Simulation summary

r2SCAN+rVV10 gives (111)-oriented polar orthorhombic Hf0.5Zr0.5O2 (space group Pca2_1) between short-circuited (0001)-oriented ruthenium electrodes (6 cation planes thick, ordered alloy, hcp Ru strained to fit the film, abrupt single-domain model, polarization counted from cubic fluorite, with Pt in place of the metal of the electrode's first plane at its top interface, polarized away from the top interface, planes counted from the interface that the polarization points away from) (remark: not checked against measurements) a plane-resolved DOS at E = EF in cation plane no. 1 of 0.028 per eV per cation, a plane-resolved DOS at E = EF in cation plane no. 2 of 0.0016 per eV per cation, a plane-resolved DOS at E = EF in cation plane no. 3 of 0.00011 per eV per cation, a plane-resolved DOS at E = EF in cation plane no. 4 of 0.00036 per eV per cation, a plane-resolved DOS at E = EF in cation plane no. 5 of 0.0063 per eV per cation and a plane-resolved DOS at E = EF in cation plane no. 6 of 0.14 per eV per cation. r2SCAN+rVV10 predicts that a shorted capacitor of wurtzite Al0.67Sc0.33N (0001) on Pt(111) and under Zr-ended ZrN(111) (8 cation planes thick, ordered alloy with zigzag chains of the rarer cation, fcc Pt and rock-salt ZrN strained to fit the film, abrupt single-domain model, polarized away from the top interface, planes counted from the interface that the polarization points away from) (remark: not checked against measurements) has a plane-resolved DOS at E = EF in cation plane no. 1 of 0.060 per eV per cation, a plane-resolved DOS at E = EF in cation plane no. 2 of 0.0045 per eV per cation, a plane-resolved DOS at E = EF in cation plane no. 3 of 0.00068 per eV per cation, a plane-resolved DOS at E = EF in cation plane no. 4 of 8.6e-05 per eV per cation, a plane-resolved DOS at E = EF in cation plane no. 5 of 0.00028 per eV per cation and a plane-resolved DOS at E = EF in cation plane no. 6 of 0.00064 per eV per cation. r2SCAN+rVV10 gives a shorted Hf0.5Zr0.5O2-based FeCAP (Pca21 phase, (111) orientation) with Ir(111) electrodes (6 cation planes thick, ordered alloy, fcc Ir strained to fit the film, abrupt single-domain model, polarization counted from cubic fluorite, with 1 O removed for each outermost cation at its top interface, polarized toward the top interface, planes counted from the interface that the polarization points away from) (remark: not checked against measurements) a plane-resolved DOS at E = EF in cation plane no. 1 of 0.051 per eV per cation, a plane-resolved DOS at E = EF in cation plane no. 2 of 0.0031 per eV per cation, a plane-resolved DOS at E = EF in cation plane no. 3 of 0.00020 per eV per cation, a plane-resolved DOS at E = EF in cation plane no. 4 of 0.00038 per eV per cation, a plane-resolved DOS at E = EF in cation plane no. 5 of 0.0085 per eV per cation and a plane-resolved DOS at E = EF in cation plane no. 6 of 0.16 per eV per cation. r2SCAN+rVV10 predicts that the Pt(001)/P4mm-BaTiO3(001)/Pt(001) junction in short circuit (17 cation planes thick, ending in BaO, fcc Pt strained to fit the film, abrupt single-domain model, with La in place of all the outermost cations at its top interface, polarized away from the top interface, reached by spontaneous reversal from the opposite polarity, planes counted from the interface that the polarization points away from) (remark: not checked against measurements) has a plane-resolved DOS at E = EF in cation plane no. 1 of 0.043 per eV per cation, a plane-resolved DOS at E = EF in cation plane no. 2 of 0.013 per eV per cation, a plane-resolved DOS at E = EF in cation plane no. 3 of 0.00037 per eV per cation, a plane-resolved DOS at E = EF in cation plane no. 4 of 0.00070 per eV per cation, a plane-resolved DOS at E = EF in cation plane no. 5 of 2.7e-05 per eV per cation and a plane-resolved DOS at E = EF in cation plane no. 6 of 5.3e-05 per eV per cation. r2SCAN+rVV10 gives a shorted capacitor of wurtzite Zn0.67Mg0.33O (0001) between W(110) electrodes (8 cation planes thick, ordered alloy with zigzag chains of the rarer cation, bcc W strained to fit the film, single domain, planes counted from the interface that the polarization points away from) (remark: not checked against measurements; the electrode is strained by up to 5.7%; an interface reacted) a plane-resolved DOS at E = EF in cation plane no. 1 of 0.045 per eV per cation, a plane-resolved DOS at E = EF in cation plane no. 2 of 0.013 per eV per cation, a plane-resolved DOS at E = EF in cation plane no. 3 of 0.011 per eV per cation, a plane-resolved DOS at E = EF in cation plane no. 4 of 0.0080 per eV per cation, a plane-resolved DOS at E = EF in cation plane no. 5 of 0.0049 per eV per cation and a plane-resolved DOS at E = EF in cation plane no. 6 of 0.0028 per eV per cation. r2SCAN+rVV10 gives a shorted Hf0.5Zr0.5O2-based FeCAP (Pca21 phase, (111) orientation) with Rh(111) electrodes (6 cation planes thick, ordered alloy, fcc Rh strained to fit the film, abrupt single-domain model, polarization counted from cubic fluorite, with 1/2 F added for each outermost cation at its top interface, polarized toward the top interface, planes counted from the interface that the polarization points away from) (remark: not checked against measurements; the film became distorted at an interface) a plane-resolved DOS at E = EF in cation plane no. 1 of 0.047 per eV per cation, a plane-resolved DOS at E = EF in cation plane no. 2 of 0.0028 per eV per cation, a plane-resolved DOS at E = EF in cation plane no. 3 of 0.00013 per eV per cation, a plane-resolved DOS at E = EF in cation plane no. 4 of 0.00012 per eV per cation, a plane-resolved DOS at E = EF in cation plane no. 5 of 0.0020 per eV per cation and a plane-resolved DOS at E = EF in cation plane no. 6 of 0.040 per eV per cation. r2SCAN+rVV10 predicts that (111)-oriented polar orthorhombic HfO2 (space group Pca2_1) between short-circuited (0001)-oriented ruthenium electrodes (6 cation planes thick, hcp Ru strained to fit the film, abrupt single-domain model, polarization counted from cubic fluorite, polarized from bottom to top, with one O vacancy just under cation plane 6 from the bottom (by its place in the cubic fluorite), on a site that is fourfold in the bulk, one per 45 Å², neutral cell, planes counted from the interface that the polarization points away from) (remark: not checked against measurements; the vacancy moved to another sort of site, and these values are for that one) has a plane-resolved DOS at E = EF in cation plane no. 1 of 0.12 per eV per cation, a plane-resolved DOS at E = EF in cation plane no. 2 of 0.0057 per eV per cation, a plane-resolved DOS at E = EF in cation plane no. 3 of 0.00029 per eV per cation, a plane-resolved DOS at E = EF in cation plane no. 4 of 0.00044 per eV per cation, a plane-resolved DOS at E = EF in cation plane no. 5 of 0.0096 per eV per cation and a plane-resolved DOS at E = EF in cation plane no. 6 of 0.19 per eV per cation. r2SCAN+rVV10 gives (001)-oriented polar orthorhombic HfO2 (space group Pca2_1) between short-circuited (110)-oriented tungsten electrodes (film of 10 cation planes, bcc W strained to match the film, sharp interfaces with a single domain, polarization referenced to cubic fluorite, plane 1 at the interface the polarization points away from) (remark: not checked against measurements) a plane-resolved DOS at E = EF in cation plane no. 1 of 0.11 per eV per cation, a plane-resolved DOS at E = EF in cation plane no. 2 of 0.0057 per eV per cation, a plane-resolved DOS at E = EF in cation plane no. 3 of 0.00027 per eV per cation, a plane-resolved DOS at E = EF in cation plane no. 4 of 1.7e-05 per eV per cation, a plane-resolved DOS at E = EF in cation plane no. 5 of 1.4e-06 per eV per cation and a plane-resolved DOS at E = EF in cation plane no. 6 of 3.8e-06 per eV per cation. r2SCAN+rVV10 predicts that a shorted capacitor of wurtzite Al0.67Sc0.33N (0001) between Mo(110) electrodes (8 cation planes thick, ordered alloy with zigzag chains of the rarer cation, bcc Mo strained to fit the film, abrupt single-domain model, with Al in place of all the outermost cations at its top interface, polarized away from the top interface, planes counted from the interface that the polarization points away from) (remark: not checked against measurements) has a plane-resolved DOS at E = EF in cation plane no. 1 of 0.012 per eV per cation, a plane-resolved DOS at E = EF in cation plane no. 2 of 0.0038 per eV per cation, a plane-resolved DOS at E = EF in cation plane no. 3 of 0.00038 per eV per cation, a plane-resolved DOS at E = EF in cation plane no. 4 of 7.5e-05 per eV per cation, a plane-resolved DOS at E = EF in cation plane no. 5 of 0.00026 per eV per cation and a plane-resolved DOS at E = EF in cation plane no. 6 of 0.0013 per eV per cation. r2SCAN+rVV10 gives a short-circuited RuO2(110)/P4mm-BaTiO3(001)/RuO2(110) heterostructure with O-terminated RuO2 at both interfaces (11 cation planes thick, ending in BaO, rutile RuO2 strained to fit the film, single domain, polarity named as it started, planes counted from the interface that the polarization points away from) (remark: not checked against measurements; the film didn't stay uniform, so its phase and any polarization are only the starting ones; an interface reacted) a plane-resolved DOS at E = EF in cation plane no. 1 of 0.025 per eV per cation, a plane-resolved DOS at E = EF in cation plane no. 2 of 0.0035 per eV per cation, a plane-resolved DOS at E = EF in cation plane no. 3 of 0.00015 per eV per cation, a plane-resolved DOS at E = EF in cation plane no. 4 of 0.00012 per eV per cation, a plane-resolved DOS at E = EF in cation plane no. 5 of 2.7e-06 per eV per cation and a plane-resolved DOS at E = EF in cation plane no. 6 of 1.6e-05 per eV per cation.